Computed values

compound & symmetry & method & wavelength (dip in reflectance) [nm] & reflectance (dip in reflectance) [%] \\
\hline
MgIrSi2 & Cmcm & DFT (r2SCAN) & 630 & 38 \\
BaSrMgSn & F-43m & DFT (r2SCAN) & 740 & 46 \\